Computed values

At the r2SCAN level, Pt₂Al (Pmma, No. 51) (-3% biaxial strain in the (100) plane) shows a d_max from Al to its first coordination shell of 3.055 Å and an out-of-plane strain ε⊥ for the (100) orientation of 3.342 %.